Computed values

Task: estimate the PET-OMAD-S (machine-learned potential) result for Ta2Co (I4/mcm).
Answer: lowest zone-centre optic mode frequency (negative when imaginary) 95.98 1/cm

Q: What does DFT (r2SCAN) give for CsZn4P2As (P4/mmm) (remark: without LO-TO splitting)?
A: The highest Γ-point phonon frequency is 311 1/cm.

As measured, Cu0.75Ni0.25 (alloy, Fm-3m) has a band gap of 0 eV (metallic, no gap).
Q: What does rMS-RPBEl give for NiCu₃ (#221)?
A: The computed VBM–CBM gap is 0.00 eV.

Task: estimate the DFT (r2SCAN) result for AuO (I41/a) (remark: without LO-TO splitting).
Answer: highest Γ-point phonon frequency 636 1/cm

Q: What does DFT (LDA) give for Zn4GaSn (Pmmm) (remark: doubtful: it includes the strain energy of another functional's geometry)?
A: The formation energy is 0.12 eV atom⁻¹.

Q: What does EAM (force field) give for ZrPd2Ag (I4/mmm)?
A: The bulk modulus B0 is 144 GPa.

Task: estimate the DFT-PBEsol result for MoTa₃As₄ (#5).
Answer: atomic volume 16.7 Å³ per atom

Q: What does DFT (LDA) give for Na2MgHgF6 (R3)?
A: The elastic Debye temperature θD is 300.1 K.